First-principles data

With r²SCAN, we obtain for ThCoIr₂Si₂ (Cmmm) a formation energy of -0.89 eV/atom.
Calculations on Ca₄GeSeS₄ (I4) with HSE yield a formation energy of -1.85 eV/atom.
With r²SCAN, we obtain for NaMgSb (P4/nmm) a formation energy of -0.66 eV/atom.
With r²SCAN, we obtain for Th₂GeAs (P4/mmm) a formation energy of -1.28 eV/atom.